Calculated properties

Mn2FeCrO6 in R3 by DFT (r2SCAN) => V/N 9.8 Å³/atom